beta-Ga2O3, K_Ga center, charge state -2, on the octahedral gallium site
functional: DFT-HSE06
distance between K and its 6th closest O neighbour: 2.45 angstrom
bond-stretching force constant k between K and its 6th closest O atom: 3.3 eV/Å²